Computed values

GaAl5Sb6 (Cm, no. 8) by PBE → calculated lowest direct bandgap 0.823 eV